Simulation summary

| crystal | case | theory | remark | initial-state Ga 1s core-level binding energy shift relative to the Ga average in the defect-free film [eV] |
|---|---|---|---|---|
| amorphous indium gallium zinc oxide with an atomic ratio of In:Ga:Zn = 3:1:2 | Ga atom (neighbours O at 1.82, 1.82, 1.85 and 1.88 Å; nearest metal In at 2.81 Å), defect-free, quenched sample 2 | DFT-r2SCAN | not checked against measurements; a learned potential made the glass | 0.11 |